First-principles data

We ran r2SCAN+rVV10 on the reaction MoCl5 → MoCl4* + Cl* at a full inhibitor layer of benzenethiol (bound by PhSH → C6H5S* + ½ H2; 2.0 per nm²), less one molecule per cell, on bare molybdenum(110) (1.54 nm² periodic slab model) and found that its q_Bader of the reacting Cl atom at the transition state is -0.64 e.